Formula  System  Method  Remark  Result
H-passivated 2×1 Si(100) surface with each dimer atom capped by a single H  one impact of a neutral 25 eV Ar atom, normal incidence, impact parameter 0.35 Å to H (1.4 Å above the top) and 0.28 Å to Si (at the top), slab at 0 K  r2SCAN meta-GGA  not checked against measurements; not converged with the k-mesh; one trajectory, not a mean  total-energy difference, final state (relaxed slab, departed species at rest) minus initial state (undisturbed slab, free projectile) 7.97 eV
fluorinated (1̄11) surface of monoclinic HfO₂ with 18.3 fluorine atoms per square nanometer  one impact of a neutral 50 eV Ar atom, perpendicular impact 0.1 Å from the topmost atom (F), trajectory 0.08 Å from F at +1.8 Å relative to the top and 0.69 Å from Hf at the top, substrate T = 0 K  RPBE on r²SCAN geometries  not checked against measurements; one trajectory, not a mean  total-energy difference, final state (relaxed slab, departed species at rest) minus initial state (undisturbed slab, free projectile) 7.30 eV
clean Si₀.₅Ge₀.₅(100) p(2x2) slab with tilted dimers  one impact of a neutral 50 eV Ar atom, incident at 55° from the normal, on a line that passes 1.65 Å from Ge at the top and 1.99 Å from Ge 1.5 Å below the top, slab at 0 K  PBEsol on r²SCAN geometries  not checked against measurements; not converged with the k-mesh; one trajectory, not a mean  total-energy difference, final state (relaxed slab, departed species at rest) minus initial state (undisturbed slab, free projectile) 2.45 eV
amorphous SiO2 with 1.4 free OH per nm²  one impact of a neutral 25 eV Xe atom, incident along the normal, on a line that passes 0.34 Å from O 0.6 Å below the top and 1.46 Å from Si 1.2 Å below the top, slab at 0 K  RPBE on r²SCAN geometries  not checked against measurements; a longer run might end differently; one trajectory, not a mean; a learned potential made the glass  lasting ΔE: relaxed slab with Xe and whatever it lost, at rest, minus pristine slab and free Xe 0.33 eV